DFT results

At the r²SCAN level, ZrCoSi in Imm2 shows a formation energy from the elements of -0.69 eV/atom.
According to HSE06, Cr2GeO5 in Cmcm has a theoretical direct gap E_g^dir of 3.62 eV, a density ρ of 5.00 g/cm^3 and an energy above the convex hull of competing phases of 76 meV atom⁻¹.
According to r²SCAN, the (010) surface plane of Hf2ZnAl5 in Pbam has a specific surface energy of 1.69 J/m^2.
According to r²SCAN, LiSb3O8 in P21/c has a shear modulus μ of 90 GPa and a Young's modulus of 226 GPa.
According to PBEsol, Y4ZrSi3 in P-31m has a net magnetization of 0.00 Bohr magnetons per atom.
At the r2SCAN+rVV10 level, TlGe3SbTe5 in Cm shows an incompressibility of 30 GPa.
At the r²SCAN level, NiPdAl2 in P4/mmm shows a shear modulus μ of 71 GPa and a Young's modulus of 187 GPa.
According to r²SCAN, the (011) surface plane of Ag2HgGeTeSe3 in P1 has a specific surface energy of 0.24 J/m^2.
According to HSE06+D3, Cd2ZnSe2S in Cmc21 has a formation energy from the elements of -0.76 eV/atom.
At the r2SCAN+rVV10 level, Ag2CdSiTe4 in I-4 shows a net magnetization of 0.00 Bohr magnetons per atom.
At the r²SCAN level, Ca6Pt5 in Immm shows a density ρ of 8.06 g/cm^3, an energy above the convex hull of competing phases of 38 meV atom⁻¹, an E_coh per atom of 4.62 eV/atom and a N(E_F) of 0.28 per eV per atom.
According to HSE06+D3, InGa35Se36 in P3m1 has a formation energy from the elements of -0.67 eV/atom.
At the r2SCAN+rVV10 level, Y3Ag2Zn9 in Immm shows a formation energy from the elements of -0.36 eV/atom.
At the r²SCAN level, Co19Si8B4 in C2 shows a density ρ of 7.51 g/cm^3, an energy above the convex hull of competing phases of -7 meV atom⁻¹, an E_coh per atom of 5.23 eV/atom and a N(E_F) of 0.29 per eV per atom.
At the r²SCAN level, Y4As2O in I4/mmm shows an incompressibility of 89 GPa.
At the r2SCAN+rVV10 level, the (001) surface plane of Cu3Ag in P4/nmm shows a vacuum work function of 4.43 eV.
At the r²SCAN level, Ru2WSi in P4/mmm shows a formation energy from the elements of -0.36 eV/atom.
At the r2SCAN+U level, CaV3O6 in P42/nmc shows a V/N of 10.4 Å³/atom.
At the r2SCAN+rVV10, with faces that a learned potential relaxed and DFT didn't level, stannite Cu2ZnSiTe4 shows a nanoparticle formation energy ΔE_f at a size of 5 nm, using slab models relaxed only with a machine-learned interatomic potential of -0.096 eV/atom.
According to r²SCAN, CaFe4O6 in Cmcm has an incompressibility of 180 GPa.
At the r²SCAN level, BeCdSn2P4 in I-4 shows a formation energy from the elements of -0.21 eV/atom.
At the r²SCAN level, Rh3InSnSe2 in R-3m shows a net magnetization of 0.00 Bohr magnetons per atom.
At the r²SCAN level, Sc2NbCrC3 in Cmcm shows a shear modulus μ of 118 GPa and a Young's modulus of 292 GPa.
At the HSE06 level, diamond cubic silicon in Fd-3m shows a theoretical band-gap energy of 1.14 eV. In the lab, Si (Fd-3m) shows a band gap of 1.12 eV (diamond structure).
According to r²SCAN, the (02-21) surface plane of SrMgO2 in P3121 has a specific surface energy of 1.20 J/m^2.
At the r2SCAN+U level, Cs2Mn3S4 in Ibam shows a net magnetization of 0.00 Bohr magnetons per atom.
According to r²SCAN, B3 magnesium selenide has a r2SCAN electronic dielectric constant of 4.24. When MgSe (rock-salt, Fm-3m) is measured, the electronic permittivity is 5.95.
At the DD-r2SCANH level, MgB9N in R-3m shows a bandgap difference (lowest direct − fundamental, DD-r2SCANH) of 0.04 eV.
According to r2SCAN+rVV10, Ag2HgSnTe2Se2 in C2 has a shear modulus μ of 12 GPa and a Young's modulus of 33 GPa.
At the HSE06 level, KNbO3 (potassium niobate) in Amm2 shows a theoretical direct gap E_g^dir of 4.36 eV.
According to r²SCAN, BiThTe in P4/nmm has a V/N of 31.6 Å³/atom.
At the r2SCAN+rVV10 level, the (10-2) surface plane of SnSe3 in P21/m shows a specific surface energy of 0.29 J/m^2.